DFT results

Calculations on interstitial N near the interface of SiO2 on Si3N4 (1.7 Å into the amorphous SiO2 from interface 1, bonded to 3 Si at charge +1, bonded to 2 Si at charge -3) with HSE (remark: one site in one model; shallow levels aren't counted; includes a wider rearrangement of the stack; the defect moves or rebonds away from this site; its depth differs with its charge) yield a stable charge with the Fermi level at the VBM of amorphous Si3N4 of 0.00 e and a stable charge with the Fermi level at the CBM of amorphous Si3N4 of -3 e.